| Compound | Method | Remark | Result |
|---|---|---|---|
| P42/mnm MnO2(100) on I41/amd NbBO4(110) | r²SCAN+rVV10 with HSE06 band edges | - | barrier height for holes going from MnO2 to NbBO4 0.59 eV; barrier height for electrons going from NbBO4 to MnO2 -1.94 eV |
| cubic ZrO2(111)/rhombohedral GaGeTe(0001) heterojunction | r²SCAN+rVV10 with HSE06 band edges | - | barrier height for holes going from ZrO2 to GaGeTe -3.33 eV; barrier height for electrons going from GaGeTe to ZrO2 0.86 eV |
| R-3m CaCN2(01-12) on P63mc GaN(11-20) | r²SCAN+rVV10 with HSE06 band edges | - | barrier height for holes going from CaCN2 to GaN 0.22 eV; barrier height for electrons going from GaN to CaCN2 1.87 eV |
| Fm-3m CaF2(110) on P3221 SiO2(10-10) | r²SCAN+rVV10 with HSE06 band edges | - | barrier height for holes going from CaF2 to SiO2 -1.92 eV; barrier height for electrons going from SiO2 to CaF2 -0.30 eV |
| orthorhombic Bi2Al4O9(010)/cubic BN(110) heterojunction | r²SCAN+rVV10 with HSE06 band edges | - | barrier height for holes going from Bi2Al4O9 to BN -0.42 eV; barrier height for electrons going from BN to Bi2Al4O9 -2.35 eV |
| trigonal CaCd2Sb2(0001)/hexagonal BaAgP(0001) heterojunction | r²SCAN+rVV10 with HSE06 band edges | - | barrier height for holes going from CaCd2Sb2 to BaAgP -0.48 eV; barrier height for electrons going from BaAgP to CaCd2Sb2 -0.64 eV |
| rhombohedral MnTiO3(0001)/hexagonal BaAgP(0001) heterojunction | r²SCAN+rVV10 with HSE06 band edges | - | barrier height for holes going from MnTiO3 to BaAgP -2.73 eV; barrier height for electrons going from BaAgP to MnTiO3 -0.10 eV |
| tetragonal ZnSnP2(101)/tetragonal CdSnP2(101) heterojunction, coincidence cell 3 | r²SCAN+rVV10 with dielectric-dependent hybrid r²SCAN band edges | not checked against measurements | barrier height for holes going from ZnSnP2 to CdSnP2 0.06 eV; barrier height for electrons going from CdSnP2 to ZnSnP2 0.55 eV |
| Pnma GdGaO3(100) on Ia-3 Ho2O3(110) | r²SCAN+rVV10 with HSE06 band edges | 4f levels left out | barrier height for holes going from GdGaO3 to Ho2O3 -0.77 eV; barrier height for electrons going from Ho2O3 to GdGaO3 -0.48 eV |
| I-42d ZnSiAs2(110) on F-43m GaAs(110) | DFT-HSE06 | not checked against measurements | barrier height for holes going from ZnSiAs2 to GaAs -0.13 eV; barrier height for electrons going from GaAs to ZnSiAs2 0.23 eV |
| P42/mnm FeF2(001) on P42/mnm ZnSb2O6(100) | r²SCAN+rVV10 with HSE06 band edges | - | barrier height for holes going from FeF2 to ZnSb2O6 1.76 eV; barrier height for electrons going from ZnSb2O6 to FeF2 2.65 eV |
| P-421m BaTe3(100) on F-43m AlP(110) | r²SCAN+rVV10 with HSE06 band edges | - | barrier height for holes going from BaTe3 to AlP 0.51 eV; barrier height for electrons going from AlP to BaTe3 -0.37 eV |